DFT results

compound & symmetry & functional & modulus of rigidity [GPa] & Young's modulus [GPa] \\
\hline
Co2CrGe & Fm-3m, #225 & r2SCAN+rVV10 & 102 & 266 \\
CCr2N & C2/m, #12 & r²SCAN & 167 & 415 \\